Calculations on InGaAl2Se6 (R3) with PBE yield an atomic volume of 22.7 Å³ per atom. Calculations on CuNb (Cmcm) with AM05 (remark: doubtful) yield a Fermi-surface average of vF of 3.387 10⁵ m/s. Calculations on Ge8SSe3Te4 (Pm, no. 6) ([010] axis strained uniaxially by +2.4%) with HSE06@PBE yield a theoretical band-gap energy of 0.76 eV. With PET-OMAD-S (machine-learned potential), we obtain for Ta3VC4 (P21/m) (+2% biaxial strain in the (001) plane) an energy relative to the unstrained structure of 12.19 meV/atom and a half-trace of the in-plane stress tensor (compression negative) of 9.216 GPa.